Computed values

DFT-HSE06 run on c-Si, complex formed by an interstitial nitrogen atom and tin on a lattice site, charge 0, spin 1/2, about Cs symmetry, nucleus: Sn with 4 Si at 2.55 to 2.64 Å, part of the defect, 3.22 Å from the atom with the most spin (remark: sensitive to the k-mesh; the isotropic part lacks core polarization) finished: smallest-magnitude principal value of the ¹¹⁹Sn hyperfine tensor = -561 MHz, intermediate-magnitude principal value of the ¹¹⁹Sn hyperfine tensor = -625 MHz, largest-magnitude principal value of the ¹¹⁹Sn hyperfine tensor = -670 MHz